First-principles data

r2SCAN+D3(BJ) gives a neutral chlorine vacancy (V_Cl) (5-fold site) in CuFrCl3 (space group C2/c, no. 15) (30-atom cell) a total magnetization of the cell of 5 Bohr magnetons and a maximum site-projected spin moment of 0.574 Bohr magnetons. DFT-PBEsol gives an antimony atom occupying a tellurium lattice site (Sb_Te) (site 3 of 6) in Cd3BeMg2Te6 (space group P3m1, no. 156) (16.7% Sb) (remark: doubtful) a total magnetization of the cell of 0.126 Bohr magnetons and a maximum site-projected spin moment of 0.044 Bohr magnetons. DFT-r2SCAN gives a neutral Al-on-As antisite (site 1 of 8) in GaAl3As4 (space group Cm) (32-atom cell) (remark: doubtful) a total magnetization of the cell of 0.222 Bohr magnetons and a maximum site-projected spin moment of 0.032 Bohr magnetons. DFT-PBEsol predicts that Mg substituting for Al (site 1 of 4) in Al7P6As (space group Imm2) (1 in 14) (remark: doubtful: the moment doesn't fit the electron count, so bands are partly filled on this k-mesh) has a total magnetization of the cell of 0.627 Bohr magnetons and a maximum site-projected spin moment of 0.079 Bohr magnetons. DFT-HSE06 predicts that a potassium atom occupying a barium lattice site (K_Ba) in NbCu2NdBa2O8 (space group P4/mmm, no. 123) (1 in 4) has a total magnetization of the cell of 9 Bohr magnetons and a maximum site-projected spin moment of 2.912 Bohr magnetons. SOGGA gives an antimony atom occupying a selenium lattice site (Sb_Se) (site 1 of 2) in Mg3Se2Te (space group Cc, no. 9) (1 in 16) a total magnetization of the cell of 1 Bohr magnetons and a maximum site-projected spin moment of 0.239 Bohr magnetons. TASK gives a gold atom occupying a platinum lattice site (Au_Pt) in PtK3H5 (space group P4/mbm, no. 127) (1 in 4) a total magnetization of the cell of 1 Bohr magnetons and a maximum site-projected spin moment of 0.076 Bohr magnetons. mBEEF gives a silver atom occupying a magnesium lattice site (Ag_Mg) in TlMgKSiTe4 (space group I222, no. 23) (1 in 4) a total magnetization of the cell of 0.999 Bohr magnetons and a maximum site-projected spin moment of 0.108 Bohr magnetons. PBEsol+D3(BJ) predicts that a cadmium atom occupying a sodium lattice site (Cd_Na) in tugtupite (AlBeNa4Si4O12Cl) (1 in 8) has a total magnetization of the cell of 1 Bohr magnetons and a maximum site-projected spin moment of 0.243 Bohr magnetons. r2SCAN+rVV10 gives a rubidium atom occupying a cesium lattice site (Rb_Cs) in FeNaCs2Br6 (space group I4/mmm, no. 139) (1 in 6) (remark: not the ground state) a total magnetization of the cell of 15 Bohr magnetons and a maximum site-projected spin moment of 4.003 Bohr magnetons. r2SCAN+rVV10 gives a cadmium atom occupying a vanadium lattice site (Cd_V) in ilmenite-type VCuO3 (space group R-3, no. 148) (1 in 8) a total magnetization of the cell of 3 Bohr magnetons and a maximum site-projected spin moment of 0.482 Bohr magnetons. MN15 predicts that a neutral arsenic vacancy (V_As) (site 3 of 5) in Ga2In4PAs5 (space group Pm, no. 6) (24-atom cell) (remark: doubtful) has a total magnetization of the cell of 0.000 Bohr magnetons and a maximum site-projected spin moment of 0.000 Bohr magnetons. DFT-r2SCAN predicts that Ti substituting for Sn in rock-salt SnTe (space group Fm-3m) (1 in 16) has a total magnetization of the cell of 2 Bohr magnetons and a maximum site-projected spin moment of 1.757 Bohr magnetons. DFT-r2SCAN gives Bi substituting for Sn in ZnIn2SnO6 (space group R3) (1 in 7) (remark: doubtful: the moment doesn't fit the electron count, so bands are partly filled on this k-mesh) a total magnetization of the cell of 0.750 Bohr magnetons and a maximum site-projected spin moment of 0.123 Bohr magnetons. DFT-r2SCAN predicts that a titanium atom occupying a gallium lattice site (Ti_Ga) in digallium tritelluride (Ga2Te3) (space group I4_1md, no. 109) (1 in 12) has a total magnetization of the cell of 1 Bohr magnetons and a maximum site-projected spin moment of 0.937 Bohr magnetons. v2-sregTM predicts that a neutral niobium-on-nickel antisite (Nb_Ni) in NiCo4Nb (space group F-43m, no. 216) (24-atom cell) (remark: doubtful) has a total magnetization of the cell of 20.23 Bohr magnetons. DFT-PBEsol gives a neutral cadmium vacancy (V_Cd) (site 1 of 3) in Zn3Cd3Mg2S8 (space group Pm, no. 6) (32-atom cell) (remark: doubtful: the moment doesn't fit the electron count, so bands are partly filled on this k-mesh) a total magnetization of the cell of 1.035 Bohr magnetons and a maximum site-projected spin moment of 0.183 Bohr magnetons. DFT-PBEsol gives a neutral Cu-on-Se antisite in KCuSe (space group P63/mmc) (24-atom cell) (remark: doubtful: the moment doesn't fit the electron count, so bands are partly filled on this k-mesh) a total magnetization of the cell of 0.555 Bohr magnetons and a maximum site-projected spin moment of 0.056 Bohr magnetons. revTPSS predicts that a lead atom occupying an yttrium lattice site (Pb_Y) in B1 yttrium mononitride (1 in 16) (remark: doubtful: the moment doesn't fit the electron count, so bands are partly filled on this k-mesh) has a total magnetization of the cell of 0.746 Bohr magnetons and a maximum site-projected spin moment of 0.118 Bohr magnetons. DFT (LDA) predicts that a neutral gallium vacancy (V_Ga) (site 2 of 7) in Ga7InTeSe7 (space group P3m1, no. 156) (48-atom cell) (remark: doubtful: the moment doesn't fit the electron count, so bands are partly filled on this k-mesh) has a total magnetization of the cell of 0.707 Bohr magnetons and a maximum site-projected spin moment of 0.193 Bohr magnetons. DFT-r2SCAN gives an indium atom occupying a mercury lattice site (In_Hg) in ordered Mg0.75Hg0.25Te (space group P-43m, no. 215) (1 in 4) (remark: doubtful) a total magnetization of the cell of 0.482 Bohr magnetons and a maximum site-projected spin moment of 0.109 Bohr magnetons. DFT-r2SCAN predicts that a calcium atom occupying a tantalum lattice site (Ca_Ta) (site 2 of 2) in Ta4SrO11 (space group P6_322, no. 182) (1 in 8) has a total magnetization of the cell of 3 Bohr magnetons and a maximum site-projected spin moment of 0.505 Bohr magnetons. DFT-PBEsol predicts that a vanadium atom occupying a tellurium lattice site in a sheet of Ti2TeSe6 (1 in 5) has a total magnetization of the cell of 1 Bohr magnetons and a maximum site-projected spin moment of 0.965 Bohr magnetons. DFT-PBEsol predicts that a bismuth atom occupying a tellurium lattice site (Bi_Te) in SnK2SeTe (space group P2_1/m, no. 11) (25% Bi) (remark: doubtful) has a total magnetization of the cell of 0.485 Bohr magnetons and a maximum site-projected spin moment of 0.058 Bohr magnetons. r2SCAN+D3(BJ)-ATM predicts that B substituting for Si in Rb2SiS3 (space group C2/m) (1 in 6) has a total magnetization of the cell of 1 Bohr magnetons and a maximum site-projected spin moment of 0.254 Bohr magnetons. DFT (LDA) predicts that a neutral strontium vacancy (V_Sr) in SrBaSiO4 (space group P2_1/m, no. 11) (28-atom cell) has a total magnetization of the cell of 2 Bohr magnetons and a maximum site-projected spin moment of 0.541 Bohr magnetons. DFT-r2SCAN predicts that an arsenic atom occupying a selenium lattice site (As_Se) in Sb2SeTe2 (space group Pnma, no. 62) (1 in 8) (remark: doubtful) has a total magnetization of the cell of 1 Bohr magnetons. r2SCAN+rVV10 predicts that a neutral lithium vacancy (V_Li) in a sheet of ZnLiCl3 (40-atom cell) has a total magnetization of the cell of 1 Bohr magnetons and a maximum site-projected spin moment of 0.194 Bohr magnetons. DFT-PBEsol gives a neutral hydrogen interstitial defect (H_i) in GaInBP3 (space group Cm, no. 8) (36-atom cell) (remark: doubtful: the moment doesn't fit the electron count, so bands are partly filled on this k-mesh) a total magnetization of the cell of 0.678 Bohr magnetons and a maximum site-projected spin moment of 0.167 Bohr magnetons. vdW-DF-cx predicts that a neutral zinc vacancy (V_Zn) in Zn2CdS3 (space group Imm2, no. 44) (30-atom cell) (remark: doubtful: the moment doesn't fit the electron count, so bands are partly filled on this k-mesh) has a total magnetization of the cell of 1.023 Bohr magnetons and a maximum site-projected spin moment of 0.224 Bohr magnetons. DFT-r2SCAN predicts that a cadmium atom occupying a tin lattice site (Cd_Sn) in ilmenite-type zinc metastannate (space group R-3, no. 148) (7.14% Cd) has a total magnetization of the cell of 2 Bohr magnetons and a maximum site-projected spin moment of 0.246 Bohr magnetons. TASK predicts that a copper atom occupying a cadmium lattice site (Cu_Cd) (site 1 of 2) in Zn3Cd2MgO6 (space group Pm, no. 6) (1 in 4) has a total magnetization of the cell of 0.994 Bohr magnetons and a maximum site-projected spin moment of 0.648 Bohr magnetons.